Compound, Space group, Case, Method, Remark, Result, expt.
MnRuNiAl, No. 216, "neutral Al-on-Ru antisite (Al(Ru)), cell size N_atoms = 32", r²SCAN, -, mean outward displacement of first-shell atoms from the defect site 0.036 Å; largest displacement of a host atom 0.083 Å, -
FeCo3Ni3, R3m, "(11-20) surface, 6.1 Å film", r²SCAN, -, magnetization M 1.56 Bohr magnetons per atom, -
Zr2Ni2Ag, No. 127, -, r²SCAN, -, unit cell dimension a 7.112 Å; lattice parameter c 3.254 Å; ρ 8.226 g/cm^3; average nearest-neighbour interatomic distance 2.616 Å; mean separation ⟨d⟩ between silver and its 14 closest neighbors 3.039 Å, -
CsBr3, No. 166, "Se replacing Br (Se(Br)) (2-fold site), 1/24 substitution", r2SCAN+rVV10, -, total spin magnetic moment of the cell 1 μB; max. atomic spin moment ms 0.499 μB, -
MgRh2PtB, No. 123, "neutral Rh vacancy (V(Rh)), cell size N_atoms = 30", GGA-PBEsol, -, "near-Fermi-level density of states (DOS, window half-width ≈ 0.4 eV) 0.622 states/eV per atom", -
Fe10O11, No. 2, -, LDA, not the ground state, "near-Fermi-level density of states (DOS, window half-width ≈ 0.4 eV) 0.725 states/eV per atom; spin polarization near EF -46.73 %; max. atomic spin moment ms 3.723 μB", -
SrZrCu10, Pmmm, "neutral Cu vacancy (site 2 of 5), 24-atom cell, from the pure elements", BEEF-vdW, doubtful: it includes the strain energy of another functional's geometry, formation energy E_f 0.85 eV, -
Mg3IrO6, No. 148, "Os replacing Ir (Os(Ir)) (site 2 of 2), 1/4 substitution", r2SCAN+D3(BJ)-ATM, not the ground state, calculated maximum bandgap in the neighbourhood of the Fermi energy 0.364 eV; calculated HOMO-LUMO energy gap ΔEHL 0.000 eV, -
MoNiSi, Pnma, "(100) surface, 8.9 Å film", GGA-PBEsol, -, surface formation energy 3.19 J/m^2, -
Au6In2Bi3Sb, No. 6, -, PET-OMat-S (machine-learned potential), -, transverse sound velocity vt of the polycrystalline aggregate 1.097 km s⁻¹; Debye temperature ΘD from the average sound velocity 126.5 K, -
Pd8AgTe2, No. 12, "(100) facet, 13.8 Å thick", HSE, -, "near-Fermi-level density of states (DOS, window half-width ≈ 0.2 eV) 0.306 states/eV per atom", -
Ru2IrCo3, No. 38, "In replacing Ru (In(Ru)) (site 1 of 2), 1/12 substitution", BEEF-vdW, -, "near-Fermi-level density of states (DOS, window half-width ≈ 0.4 eV) 1.358 states/eV per atom; spin polarization near EF 1.37 %; total spin magnetic moment of the cell 21.23 μB; max. atomic spin moment ms 1.321 μB", -
Pt2AuCu3Pd2, Fmmm, -, GGA-PBEsol, -, volume per atom 13.9 Å^3/atom, -
Ru4Rh, P-3m1, "(10-11) surface, 9.3 Å film", GGA-PBEsol, -, surface formation energy 3.44 J/m^2, -
Ta2VO6, No. 136, "Al replacing vanadium (Al(V)), 1/4 substitution", GGA-PBEsol, not the ground state, substitution energy -1.39 eV, -
HfCo2Ga5, No. 139, "(100) facet, 9.8 Å thick", GGA-PBEsol, -, workfunction 4.53 eV, -
BaIrNiZn, No. 160, "Au replacing Zn (Au(Zn)), 1/8 substitution", r²SCAN, -, "near-Fermi-level density of states (DOS, window half-width ≈ 0.4 eV) 0.628 states/eV per atom", -
Ba2La2NiTe2O12, R-3, "neutral Ni interstitial, 38-atom cell", GGA-PBEsol, -, total spin magnetic moment of the cell 4 μB; max. atomic spin moment ms 1.275 μB, -
NpCl3, No. 176, "(0001) facet, 6.3 Å thick", r²SCAN, doubtful: it includes the strain energy of another functional's geometry, surface formation energy 0.39 J/m^2, -
B20 RuGe, P213, -, PBEsol+DMFT, -, maximum long-time d-shell magnetic moment in the paramagnetic phase 0.081 μB; largest instantaneous d-shell magnetic moment 1.461 μB, -
LaZrN2, No. 166, -, HSE, -, "near-Fermi-level density of states (DOS, window half-width ≈ 0.4 eV) 0.235 states/eV per atom", -
Ca2Pb, No. 62, -, GGA-PBEsol, -, E_f -0.60 eV per atom, formation enthalpy = -212 kJ/mol (298 K)
In3Ga2P4Sb, No. 160, "(11-20) facet, 4.1 Å thick", N12-SX, -, electron affinity χ 3.33 eV, -
TaIrRhZn, No. 119, -, PET-OMat-S (machine-learned potential), -, elastic modulus C44 113.4 GPa; Poisson's ratio (Hill) 0.333, -